- Ti3IrSi4 (titanium iridium silicide) [Pm, no. 6], -3% uniaxial deformation along [001], cell otherwise fixed: r2SCAN calculated bandgap energy 0.00 eV